crystal; case; method; remark; (+2/+1) charge transition level above the Si VBM [eV]
O vacancy near an interface of the Al-doped HfO2/SiO2 bilayer on Si(001); 0.5 Å into the amorphous SiO2 from interface 2, the first interface of SiO2 with HfO2; HSE06; "one site in one model; a metastable level; includes a wider rearrangement of the stack; this method missed its lab check"; 0.74
O vacancy with added 2 F near the interface of SiO2 on Si(001) (model 3); 0.3 angstroms inside the silicon from interface 1; HSE06; "one site in one model; a metastable level; this method missed its lab check"; 0.16
N on Si's site with added H near the interface of Si4O5N2 on Si(001); 2.1 Å into the Si from interface 1; HSE06; "one site in one model; a metastable level; the passivant doesn't stay bonded at the defect; includes a wider rearrangement of the stack; its depth differs with its charge; this method missed its lab check"; 0.40